First-principles data

crystal, symmetry, theory, result
orthorhombic Li4Ba3Bi4, "Immm, orthorhombic", r2SCAN+rVV10, absorptive part of the interband relative permittivity at 0.5 eV 1.2; absorptive part of the interband relative permittivity at 0.75 eV 1.3; absorptive part of the interband relative permittivity at 1 eV 2.2; absorptive part of the interband relative permittivity at 1.25 eV 3.1; absorptive part of the interband relative permittivity at 1.5 eV 3.7; absorptive part of the interband relative permittivity at 2 eV 4.4
tetragonal Y2Pd3ZnSn4, "P-4m2, tetragonal", DFT (r2SCAN), absorptive part of the interband relative permittivity at 3 eV 13; absorptive part of the interband relative permittivity at 5 eV 7.1
Y3Mg3RhGa2, P-62m, DFT (r2SCAN), absorptive part of the interband relative permittivity at 0.5 eV 53; absorptive part of the interband relative permittivity at 0.75 eV 30; absorptive part of the interband relative permittivity at 1 eV 31; absorptive part of the interband relative permittivity at 1.25 eV 26; absorptive part of the interband relative permittivity at 1.5 eV 17; absorptive part of the interband relative permittivity at 2 eV 22
orthorhombic FeCoAl2, "Pmma, orthorhombic", DFT (r2SCAN), absorptive part of the interband relative permittivity at 3 eV 10; absorptive part of the interband relative permittivity at 5 eV 9.0
Ca2Al3, Fdd2, DFT (r2SCAN), absorptive part of the interband relative permittivity at 0.5 eV 77; absorptive part of the interband relative permittivity at 0.75 eV 48; absorptive part of the interband relative permittivity at 1 eV 46; absorptive part of the interband relative permittivity at 1.25 eV 42; absorptive part of the interband relative permittivity at 1.5 eV 31; absorptive part of the interband relative permittivity at 2 eV 19
Sr2IrPtIn4, Amm2, DFT (r2SCAN), absorptive part of the interband relative permittivity at 3 eV 12; absorptive part of the interband relative permittivity at 5 eV 4.8
PtAu2Sn6, P-31m, DFT (r2SCAN), absorptive part of the interband relative permittivity at 3 eV 11; absorptive part of the interband relative permittivity at 5 eV 4.6
tetragonal CaCuAgSi2, "I-4m2, tetragonal", DFT (r2SCAN), absorptive part of the interband relative permittivity at 0.5 eV 18; absorptive part of the interband relative permittivity at 0.75 eV 21; absorptive part of the interband relative permittivity at 1 eV 20; absorptive part of the interband relative permittivity at 1.25 eV 11; absorptive part of the interband relative permittivity at 1.5 eV 10; absorptive part of the interband relative permittivity at 2 eV 7.4
Cu3Zn4Al, C2/m, DFT (r2SCAN), absorptive part of the interband relative permittivity at 3 eV 14; absorptive part of the interband relative permittivity at 5 eV 5.4
Y2Pt3AuGa4, P-4m2, DFT (r2SCAN), absorptive part of the interband relative permittivity at 3 eV 7.2; absorptive part of the interband relative permittivity at 5 eV 7.3
rhombohedral LaPd6Al12, "R-3m, rhombohedral", DFT (r2SCAN), absorptive part of the interband relative permittivity at 0.5 eV 69; absorptive part of the interband relative permittivity at 0.75 eV 53; absorptive part of the interband relative permittivity at 1 eV 36; absorptive part of the interband relative permittivity at 1.25 eV 32; absorptive part of the interband relative permittivity at 1.5 eV 30; absorptive part of the interband relative permittivity at 2 eV 27
tetragonal Sc3Rh2Pd, "P4/mmm, tetragonal", DFT (r2SCAN), absorptive part of the interband relative permittivity at 3 eV 6.3; absorptive part of the interband relative permittivity at 5 eV 13